First-principles data

Formula & Space group & Theory & ΔH_mix relative to Bi2Se3 (R-3m) and Sb2Se3 (R-3m) [meV/atom] \\
\hline
BiSbSe3 & P2/m, #10 & r²SCAN+D3(BJ)-ATM+SOC & 0.572 \\